Calculated properties

Within r2SCAN-D4/SMD//B3LYP-D4 with no outer waters and a literature proton hydration energy, the aqueous equilibrium [Cu(H2O)4]⁺ ⇌ [Cu(OH)(H2O)] + 2 H2O + H⁺ (remark: the same calculation in ωB97M-V/SMD missed its lab check; the method's mean absolute error on like measurements is 4.0 log units) is found to have an acidity constant pK_a at 25 °C of 5.3.

Within ωB97M-V/C-PCM//B3LYP-D4 with no outer waters and a literature proton hydration energy, the loss of H⁺ and 2 H<sub>2</sub>O from [Co(C<sub>6</sub>H<sub>4</sub>O<sub>2</sub>)(H<sub>2</sub>O)<sub>4</sub>] to form [Co(C<sub>6</sub>H<sub>4</sub>O<sub>2</sub>)(OH)(H<sub>2</sub>O)]⁻ in water (ligand, in any protonation state: catecholate) (remark: the same calculation in ωB97M-V/SMD missed its lab check) is found to have an acidity constant pK_a at 25 °C of 9.5.